DFT results

N-decorated O vacancy near the interface of amorphous Al2O3 on amorphous In3GaZn2O8, within non-crystalline In3GaZn2O8, 2.6 Å from interface no. 1 by r2SCAN (remark: one site in one model; one charge is only metastable; the glass itself may hold the carrier; the defect moves or rebonds away from this site; includes a wider rearrangement of the stack; the same calculation in HSE06 missed its lab check) → transition level above valence band of amorphous In3GaZn2O8 (+4/+3) 1.30 eV
Zn replacing Hf near the interface of an amorphous HfO2 layer on amorphous In3GaZn2O8, 8-coordinated site (all O) in amorphous HfO2, 2.0 Å away from interface 1 by r2SCAN (remark: one site in one model; a metastable level in HSE06; includes a wider rearrangement of the stack; not converged with the cell's size; the same calculation in HSE06 missed its lab check) → transition level above valence band of amorphous In3GaZn2O8 (-1/-2) 0.45 eV